At the MACE-MPA-0 (machine-learned potential) level, InAlO3 (R32) shows a G_Hill of 86.36 GPa, a VRH Young's modulus of 224.4 GPa, a C11 of 331.6 GPa, a C12 of 156.4 GPa, a C13 of 109.3 GPa and a C33 of 277.4 GPa.
According to r2SCAN, Hf4TiSnSiGeO16 (Pmmm) (remark: doubtful: it includes the strain energy of another functional's geometry) has an E_f of -3.1 eV per atom.
At the PBE level, a substitutional P dopant in a sheet of C (carbon) (3.12% P) shows an ionization energy of 4.4 eV.
At the PBEsol level, FeTeS (Pmn2_1) (remark: doubtful: the gap is so narrow that the bands may be inverted) shows an average electron effective mass of 1.32 m_e.
At the HSEsol level, Cl substituting for Se in a sheet of MoSSe (14.3% Cl) shows a computed occupied-unoccupied gap of 0.000 eV, a total magnetization of the cell of 0.994 μB and a highest spin magnetic moment among all atomic sites of 0.339 μB.
According to PBEsol, Sc2ZnO4 spinel has a volume of 12 A^3/atom.
At the r2SCAN level, a P substitutional on Si (next to 4 Si) in Sn2GeSi5 (R3m) (1 in 20) shows a substitution energy E_sub of 0.4 eV.
According to PBEsol, an Al substitutional on Pb in A15 Nb3Pb (1 in 8) has a substitution energy E_sub of -1.0 eV.
At the PBEsol level, InGaAl5PAs6 (Cm) shows an average electron effective mass of 0.08 m_e.
At the PBEsol level, the PbCdS2(10-10) surface (R-3m) (4.6 Å film) shows an EA of 3.8 eV.
At the PBEsol level, the Sc2GaN3(001) surface (I4/mmm) (19.7 Å film) shows a surface energy σ of 1.1 J/m2.
At the PBE+D3(BJ) level, a P substitutional on Se in BiSb3SeTe5 (Cm) (1 in 4) shows a substitution energy E_sub of 1.1 eV.